Simulation summary

At the r2SCAN+SOC level, La2SbSe (space group R-3m) shows a DOS within ~0.2 eV of EF of 0.430 states/eV per atom and an avg. Fermi velocity vF of 5.728 10⁵ m/s.
According to r2SCAN+rVV10, a (100)-oriented surface of CoSiY (space group P4/nmm, No. 129) (5.9-Å-thick slab) has a DOS within ~0.2 eV of EF of 0.854 states/eV per atom.
According to LDA, a (110) surface slab of NbPd2 (≈9 Å thick, Nb → Ta substitution at the outermost Nb sites) has a DOS within ~0.2 eV of EF of 0.781 states/eV per atom.
At the WC level, LaScGa2 (space group Fm-3m) shows a DOS within ~0.2 eV of EF of 0.540 states/eV per atom and an avg. Fermi velocity vF of 4.370 10⁵ m/s.